Within PBEsol, uranium rhenium oxide (U3ReO12) (Im-3m, No. 229) (biaxially strained by +2.25% in the (110) plane) (remark: doubtful) is found to have a density of states within about 0.4 eV of the Fermi level of 0.938 states/eV per atom and a spin polarisation near the Fermi level of 10.28 %. calcium indium chloride (CaInCl3) (R3m, No. 160) was studied in PET-OMAD-S (machine-learned potential), where its lowest optical phonon at the zone centre (negative if imaginary) equals 37.22 cm⁻¹. Co4PtAl3 (P4mm) was studied in PBEsol, where its formation energy equals -0.31 eV per atom. Zr6AgSn intermetallic (Pm-3, No. 200) was studied in PBEsol, where its lowest optical phonon at the zone centre (negative if imaginary) equals 101.6 cm⁻¹. DyPtPb intermetallic (F-43m, No. 216) was studied in PBEsol (remark: not the ground state), where its formation energy equals -0.76 eV per atom. hafnium manganese arsenide (HfMn2As2) (I4/mmm, No. 139) (biaxially strained by +0.5% in the (110) plane) was studied in MS1, where its density of states within about 0.2 eV of the Fermi level equals 0.725 states/eV per atom. AuOF (C2/m) was studied in HSE06, where its calculated band gap equals 0.00 eV. barium platinum palladium antimonide (Ba2Pt2Pd2Sb3) (I-4m2, No. 119) was studied in r²SCAN+D3(BJ)-ATM, where its calculated band gap equals 0.00 eV. Within PBEsol, sodium thallium tantalum selenide (NaTl2TaSe4) (I-42m, No. 121) is found to have a shear modulus (Hill average) of 7.20 GPa, a Young's modulus (Hill average) of 19.69 GPa, an elastic constant C11 of 50.37 GPa, an elastic constant C12 of 14.71 GPa and an elastic constant C13 of 13.25 GPa. Within rev-vdW-DF2, Hf2VS2Se4 (P3m1, No. 156) is found to have a net magnetic moment of 0.12 μB per atom. Within r²SCAN, AcLaTl2Te3Se (C2/m, No. 12) (biaxially strained by -1% in the (001) plane) is found to have a mean electron effective mass of 0.75 electron masses. Within r²SCAN, Au6In5Bi intermetallic (R32, No. 155) ([1-100] axis strained uniaxially by +3%) is found to have a mean transverse strain of -1.215 %. C7H6ClNO4S (P-1) (-1% uniaxial strain along [001]) was studied in rVV10 (remark: doubtful: the cell may not be fully relaxed), where its calculated smallest direct gap equals 2.498 eV. Within HSE06, Cs2Rb2KCuSb2 (R-3m, No. 166) is found to have a calculated smallest direct gap of 1.452 eV. Within SevenNet-l3i5 (machine-learned potential), CoNi2Ga intermetallic (P4/mmm, No. 123) (-3% biaxial strain in (001), no Poisson relaxation) (remark: without LO-TO splitting) is found to have a highest zone-center phonon frequency of 320 cm⁻¹. Within MACE-MPA-0 (machine-learned potential), lithium oxide (LiO) (P6_3/mmc, No. 194) (initial structure: wurtzite) is found to have an energy relative to the P63/mmc structure of 405.8 meV/atom.